According to MACE-MPA-0 (machine-learned potential), the NiAuSnSb(11-20) surface in P3m1 (10.3 Å film) has a surface energy of 0.66 J/m^2.
According to HSEsol+SOC, Ge₂STe in P2₁/m has a calculated minimum direct energy gap of 1.106 eV.